Computed values

Q: What does HSEsol give for the (100) surface plane of SnGeSi (C2/m, no. 12) (slab thickness 18.6 Å, H-passivated)?
A: The calculated direct band gap is 1.167 eV.

Q: What does DFT (r2SCAN) give for a neutral Hf vacancy (next to 1 C and 5 N) in Hf4CN3 (Cmmm, no. 65) (relative to the pure elements, supercell of 32 atoms)?
A: The formation energy is 2.6 eV.

Q: What does DFT (PBE) give for Al at the Ge position in LaPd2Ge2 (Fmmm, no. 69) (with 10% aluminum and +1.6% equibiaxial strain parallel to (110) in the ordered crystal's frame)?
A: The density of states within about 0.4 eV of the Fermi energy is 0.634 states/eV per atom.

Task: estimate the rVV10 result for an isolated sheet of HfS2 (hafnium disulphide) (P63/mmc, no. 194) (2 monolayers).
Answer: calculated direct band gap 1.197 eV

Q: What does DFT (r2SCAN) give for ordered Hf0.5Ti0.5N (P4/mmm, no. 123)?
A: The bulk modulus B is 282 GPa.

Q: What does DFT (PBEsol) give for a neutral Se vacancy in a sheet of WSeTe (supercell size: 36 atoms) (remark: doubtful)?
A: The electron affinity χ is 4.2 eV.

Task: estimate the PBE0@PBE result for an isolated sheet of WSTe (R3m, no. 160) (2 monolayers) (remark: doubtful).
Answer: ionisation energy 6.3 eV

Q: What does DFT (r2SCAN) give for ordered Cd0.25Hg0.75Se0.25Te0.75 (Cm, no. 8)?
A: The calculated energy band gap is 0.0 eV.

Task: estimate the DFT (PBEsol) result for the (11-20) surface plane of ordered Ca0.5Sr0.5F2 (R-3m, no. 166) (5.9 Å slab).
Answer: ionisation energy 6.4 eV

Task: estimate the DFT (LDA) result for the (110) surface of WMo (Cmme) (7.7 Å film).
Answer: density of states within about 0.2 eV of the Fermi energy 0.885 states/eV per atom

Q: What does MACE-MPA-0 (machine-learned potential) give for Se substituting for P in Al2NP (R-3m) (1 in 7)?
A: The energy of substitution is -0.5 eV.

Q: What does HSEsol give for F at the O position (next to 2 Ti) in ordered PbZr0.5Ti0.5O3 (Pmm2, no. 25) (1/24 substitution) (remark: doubtful: the moment doesn't fit the electron count, so bands are partly filled on this k-mesh)?
A: The calculated widest gap in the density of states around E_F is 3.176 eV, the calculated ε(lowest unoccupied) − ε(highest occupied) is 0.000 eV, the M_tot per cell is 0.750 μB and the largest on-site spin moment is 0.197 μB.

Task: estimate the WC result for the (0001) surface of corundum-type In2O3 (R-3c) (9.7 Å film) (remark: doubtful: it includes the strain energy of another functional's geometry).
Answer: surface energy γ 1.2 J m-2

Task: estimate the DFT (PBEsol) result for Mg2CdO3 (Immm, no. 71).
Answer: heat of formation -2.1 eV per atom

Q: What does PBE+D3(BJ) give for ZrSnS2Se2 (Cm, no. 8)?
A: The density of states within about 0.2 eV of the Fermi energy is 0.184 states/eV per atom.

Task: estimate the DFT (PBEsol) result for an isolated sheet of ordered In0.5Ga0.5S0.5Te0.5 (remark: doubtful).
Answer: electron affinity χ 3.7 eV

Q: What does optB88-vdW give for the (100) surface plane of LaSi2NbO8 (I-4m2, no. 119) (6.9 Å slab) (remark: doubtful: it includes the strain energy of another functional's geometry)?
A: The surface energy γ is 0.7 J m-2.

Task: estimate the rev-vdW-DF2 result for the (11-20) surface of MoWN2 (P-6m2) (4.3 Å film).
Answer: density of states within about 0.2 eV of the Fermi energy 0.637 states/eV per atom

Task: estimate the DFT (PBE) result for a sheet of WMoS4 (C2/m) (1 layer) (remark: doubtful: it includes the strain energy of another functional's geometry).
Answer: heat of formation -0.9 eV per atom

Task: estimate the DFT (PBEsol) result for the (101) surface plane of CaCo2As2 (I4/mmm, no. 139) (7.4 Å slab).
Answer: electron work function 4.5 eV

Task: estimate the DFT (PBE) result for the (11-20) surface plane of GeMg2Se3 (P-3m1, no. 164) (5.9 Å slab).
Answer: electron work function 4.4 eV

Q: What does DFT (PBE) give for AlIn2N3 (Cmc21)?
A: The average bond length from Al to its 4 closest atoms is 1.913 Å.

Q: What does vdW-DF give for the (11-20) surface plane of NaInSe2 (R-3m, no. 166) (4.0 Å slab)?
A: The electron affinity χ is 3.3 eV.

Task: estimate the optB88-vdW result for an isolated sheet of BiScSe2Te (R3m, no. 160) (2 monolayers) (remark: doubtful).
Answer: ionisation energy 6.0 eV

Q: What does DFT (PBEsol) give for Zr at the Ga position in ordered Al1.5Ga0.5O3 (R3, no. 146) (1/4 substitution)?
A: The unit-cell edge length a is 4.886 Å, the lattice parameter c is 13.17 Å, the ⟨d_NN⟩ (dopant site, 6-fold coordination) is 2.127 Å and the ΔV/V (per-atom volumes) is 2.713 %.

Task: estimate the DFT (LDA) result for the (11-20) surface of ZrTiN2 (P-6m2) (6.2 Å film).
Answer: density of states within about 0.2 eV of the Fermi energy 0.568 states/eV per atom

Task: estimate the SCAN result for the neutral H interstitial in PbMg2S3O12 (P63/m, no. 176) (relative to the pure elements, supercell of 36 atoms) (remark: doubtful: it includes the strain energy of another functional's geometry).
Answer: formation energy 2.4 eV

Q: What does DFT (LDA) give for Sb2S3 (antimony(III) sulfide) (P-3m1, no. 164) (remark: doubtful: the gap is so narrow that the bands may be crossed or inverted)?
A: The calculated energy band gap is 0.1 eV.
In the lab, Sb2S3 (stibnite, Pnma) shows a band gap of 1.72 eV.

Task: estimate the AM05 result for TiNbGe2Si2 (C2, no. 5).
Answer: density of states within about 0.2 eV of the Fermi energy 0.272 states/eV per atom

Q: What does DFT (PBEsol) give for the (100) surface plane of matlockite-type samarium oxide chloride (3.9 Å slab) (remark: doubtful: the cell isn't fully relaxed)?
A: The electron affinity χ is 5.6 eV.

Q: What does PBE+D4 give for a sheet of GaS (R-3m) (3 layers)?
A: The electron effective mass m* is 0.20 m₀.

Q: What does DFT (r2SCAN) give for the (110) surface plane of zincblende cadmium(II) oxide (3.6 Å slab)?
A: The calculated direct band gap is 1.268 eV.
In the lab, bulk CdO (Fm-3m) shows a smallest direct gap of 2.35 eV (295 K).